When Ta5Si3 deposited on Ge(001) is calculated with r²SCAN, the interfacial energy is 1.40 J/m^2.
We ran r²SCAN+rVV10 on cubic CdF2(110) on cubic ZnSe(110) and found that its work of separation per unit area is 1.16 J/m^2, its shortest interatomic distance across the interface is 1.97 Å and its interfacial dipole shift is -0.528 eV.
When R-3m PdCoO2(0001) on P63mc MoN(10-11), fit 2 is calculated with r²SCAN+rVV10, the work of separation per unit area is 4.51 J/m^2, the shortest interatomic distance across the interface is 1.98 Å and the work function difference (film minus the substrate) is 0.519 eV.
We ran r²SCAN+rVV10 with HSE06 band edges on Fm-3m SnTe(100) on P63/mmc MnTe(10-10) and found that its barrier height for holes going from the film to the substrate is 0.973 eV and its barrier height for electrons going from the substrate to the film is 0.163 eV.
We ran r²SCAN+rVV10 with HSE06 band edges on a monoclinic Ni3Sn4(001) contact to orthorhombic SrHfO3(010) (remark: this method failed a lab check: a barrier's change between two metals on one substrate) and found that its electron injection barrier is 1.94 eV and its hole injection barrier is 3.80 eV.
When fcc Cu(100) on cubic ZrB12(100), lattice match 4 is calculated with r²SCAN+rVV10, the work of separation per unit area is 2.91 J/m^2, the shortest interatomic distance across the interface is 2.17 Å and the work function difference (film minus the substrate) is 0.659 eV.
We ran HSE06 + spin-orbit coupling on In0.4375Ga0.5625P0.3125Sb0.6875/InAsP (93.75% P) grown on InAs0.0625P0.9375(001) and found that its barrier height for holes going from the first layer to the second layer is 1.05 eV and its calculated band gap of the second layer is 1.30 eV.
When Ta2WZn (space group Fm-3m) is calculated with r²SCAN, the shear elastic modulus is 70 GPa and the Young modulus is 188 GPa.
When trigonal Zr2CsN3 (space group P-3m1, trigonal) is calculated with r²SCAN, the bulk modulus B is 134 GPa.
When monoclinic Y2MoO6(010) covered by tetragonal CaMoO4(001) is calculated with r²SCAN+rVV10 with HSE06 band edges, the barrier height for holes going from the film to the substrate is -0.850 eV and the barrier height for electrons going from the substrate to the film is 0.638 eV.
When the RuO2(110)/1L-ZrS2 junction is calculated with r²SCAN+rVV10, the W_ad (unrelaxed) is 0.329 J/m^2, the vertical separation d_z at the interface is 2.41 Å, the WF of the contact is 5.52 eV and the vacuum level shift on adding the 2D layer is 0.0794 eV.
When cubic Ca(110) on hexagonal GaN(11-20) is calculated with r²SCAN+rVV10 (remark: this method failed a lab check: work of separation), the work of separation per unit area is 2.04 J/m^2.
We ran r²SCAN+rVV10 on fcc Cu(100) on bcc Li(100), lattice match 2 and found that its work of separation per unit area is 2.02 J/m^2, its shortest interatomic distance across the interface is 2.46 Å and its work function difference (film minus the substrate) is 1.55 eV.
We ran r²SCAN+rVV10 on orthorhombic Cr3C2(101) on tetragonal GeO2(110) (remark: this method failed a lab check: work of separation) and found that its work of separation per unit area is 2.18 J/m^2.
When GaAsSb (50% Sb)/InAlAs (18.75% In) grown on In0.25Ga0.75As(001) is calculated with HSE06 + spin-orbit coupling, the barrier height for electrons going from the first layer to the second layer is 0.129 eV, the barrier height for holes going from the first layer to the second layer is 0.995 eV, the calculated band gap of the first layer is 0.824 eV and the calculated band gap of the second layer is 1.95 eV.
We ran r²SCAN with hybrid band edges on 4H-SiC covered by amorphous Y0.9Zr0.1O0.94N0.4 (remark: a learned potential made the glass; this method failed a lab check: barrier for electrons) and found that its barrier height for electrons going from the semiconductor to the insulator is -0.0600 eV.